When the reaction O-H* + Si3H8 → O-SiH2(SiH3)* + SiH4 (first ligand exchange) on α-cristobalite SiO2(101) with 4.9 single silanols per nm² (1.63 nm² cell) is calculated with r2SCAN+rVV10 (remark: this method missed its lab check on barriers), the activation barrier (from the adsorbed state) is 1.80 eV, the transition-state energy (relative to the separated reactants) is 1.31 eV, the reverse barrier (from the adsorbed products) is 2.48 eV and the overall barrier (largest rise from any state to a later one, desorption included) is 1.80 eV.